Calculated properties

| crystal | symmetry | case | method | remark | result |
|---|---|---|---|---|---|
| amorphous mixed oxide of indium, gallium and zinc in the atomic proportions 2:1:1 | - | Ga atom (bonded to 4 O at 1.87 Å), quenched structure 7, no defects | HSE06 on r²SCAN geometries | such values missed their lab check; a learned potential made the glass | quadrupole coupling C_Q of ⁷¹Ga 14.7 MHz |
| NbIrSi | Pnma | r2SCAN structure, axes b < a < c | PBEsol + Boltzmann transport with a constant mean free path | the same calculation in r2SCAN missed its lab check | apparent carrier density from the size of the mean Hall coefficient at 295 K 2.31 ×10²² cm⁻³; Hall mobility at 295 K per nm of mean free path 0.606 cm²/(V s) |
| α-quartz SiO2 | P3221 | interstitial Hf, in the lowest form on its migration path | r2SCAN meta-GGA | depends on the cell's size; a rival form or path lies close; not checked against measurements | lowest principal value of the elastic dipole (positive if it expands the crystal) (charge +4, Fermi level at the valence band top) -11.4 eV; middle principal value of the elastic dipole (positive if it expands the crystal) (charge +4, Fermi level at the valence band top) -2.6 eV; highest principal value of the elastic dipole (positive if it expands the crystal) (charge +4, Fermi level at the valence band top) 0.6 eV |
| low-density amorphous structure of InGaZnO4 at 5.24 grams per cubic centimetre | - | O atom (neighbours Zn at 1.88 Å (which has 4 O), Zn at 2.01 Å (4 O), Zn at 2.09 Å (4 O), In at 2.20 Å (5 O)), sample 3, generated by quenching, no defect introduced, smeared by 1 eV, energy axis anchored to the peak position measured for ZnO | r²SCAN with half a core hole | not checked against measurements; a learned potential made the glass | peak cross-section of the O K-edge absorption (1st of 2 peaks) 1.25 Mb; peak cross-section of the O K-edge absorption (2nd of 2 peaks) 0.69 Mb |
| gas-phase reaction Pd(dmap)2 + H2O → Pd(OH)(dmap) + Hdmap | - | dmap: 1-dimethylamino-2-propoxo | ωB97M(2)//PBE0-D3(BJ) | not checked against measurements; the saddle lies below the separated products; the barrier from the reactants' complex may be much higher | activation enthalpy at 298 K (one step, from separated reactants) 60.4 kJ/mol |
| second saddle point along the reaction coordinate for Ge–Si cleavage by HF2⁻ in water (SiGe modeled as a Ge(GeH3)2(OH)-SiH3 cluster) | - | 3 further explicit waters, etchant at 1 mol/L, direct path with no adduct; at this point: H transfer | ωB97M-V/SMD//B3LYP-D4 | - | intrinsic atomic orbital charge on the central Ge 0.95 e; intrinsic atomic orbital charge on the leaving Si -0.16 e |
| isolated Ag atom on a suspended pristine 1H-WS2 monolayer | - | - | r²SCAN+rVV10 | not checked against measurements | barrier to pass through the sheet from where it lands 7.30 eV |
| Ir(111)-(2×2) with 0.25 ML of O in fcc sites | - | F atom (in F2S; bonded to S; one of 2 alike) of reacted SF4 (split into F2OS (with O from the slab, on Ir) and 2 × F (on Ir)), 0.98 nm⁻² coverage | PBEsol ΔSCF on r²SCAN+rVV10 geometries | its lab check passed, but had no case like this; other products may be lower | core-level F 1s binding energy (from the Fermi level, calibrated to one measured line) 685.84 eV |
| amorphous In-Zn mixed oxide with a molar In-to-Zn ratio of 1:2 | - | O atom (bonded to 2 In and 2 Zn at 1.92 to 2.20 Å), quenched structure 2, no defects | HSE06 on r²SCAN geometries | such values missed their lab check; a learned potential made the glass | quadrupole coupling C_Q of ¹⁷O -4.08 MHz |
| perovskite modification of GdScO3 | - | Pnma, cell relaxed at zero pressure, pseudocubic frame with a ≤ b ≤ c | r²SCAN+rVV10 | not checked against measurements | mean bond angle at the anions that join octahedra 141.2 degrees; largest deviation of a cell angle from 90° 2.9 degrees |
| hydroxylated m-ZrO2(-111), bridging OH coverage 4.5 nm⁻² | - | reaction AcOH → OAc* + H* (by O-H scission; AcOH = acetic acid), 1.33 nm² supercell | r²SCAN+rVV10 | not checked against measurements | reaction energy (from the separated reactants to the adsorbed products) -1.54 eV |
| two-atom system of uncharged Al and Ag in free space | - | lowest-energy state found, with respect to the isolated atoms | scalar-relativistic LDA | not checked against measurements | interaction energy (1.8 Å apart) 0.079 eV; interaction energy (2 Å apart) -1.851 eV; interaction energy (2.2 Å apart) -2.608 eV |